With r2SCAN+rVV10, we obtain for ZnCd₄S₂Se₃ in R3m ((0001) biaxial strain, ε = -1%) a V/N of 26 A^3/atom. With DFT (PBEsol), we obtain for Ga₄Sb₃P in P4̄3m a V/N of 26 A^3/atom.